DFT results

wurtzite-structure Zn0.67Mg0.33O with 8.33% cation-site occupancy by aluminum and 4.17% charge-compensating metal-site vacancies, stress-free, one quasi-random Zn26Mg16Al4O48 cell
functional: hybrid DFT (HSE06)
remark: not checked against measurements
lattice constant a: 3.242 Å
lattice constant c: 5.118 Å

the gas-phase dissociative ionization e⁻ + PbMe2 → PbMe + CH3⁺ + 2 e⁻
functional: ωB97M-V//ωB97X-D3(BJ)
remark: not checked against measurements
thermochemical threshold energy at 0 K: 11.62 eV

an isolated pair of neutral Na and Cr atoms, lowest electronic state found, the interaction energy over the bare nuclei's repulsion
functional: scalar-relativistic r2SCAN
remark: not checked against measurements
screening function (0.15 Å apart): 0.365
screening function (0.2 Å apart): 0.277
screening function (0.25 Å apart): 0.217
screening function (0.3 Å apart): 0.176
screening function (0.35 Å apart): 0.145
screening function (0.4 Å apart): 0.115

Ba–Ir pair (neutral atoms, isolated), lowest electronic state found, classical scattering by the repulsive part of the potential, Ir striking Ba at rest, by laboratory energy
functional: scalar-relativistic r2SCAN
remark: not checked against measurements
nuclear stopping cross section (at 240 eV): 644 eV Å²
nuclear stopping cross section (at 720 eV): 1320 eV Å²
nuclear stopping cross section (at 2400 eV): 2620 eV Å²
nuclear stopping cross section (at 7199 eV): 4430 eV Å²